Compound	Space group	Functional	Density-of-states mass of conduction electrons [m₀]	Effective density of states in the conduction band at 300 K [per cm³]	Energy of the next conduction band above the lowest one [eV]	Hole effective mass [m₀]	Effective hole mass for density of states calculations [m₀]	Valence band effective density of states Nv at 300 K [per cm³]
BiTiNbO6	P1	r²SCAN	4.1	2.1e+20	0.18	1.7	4.7	2.5e+20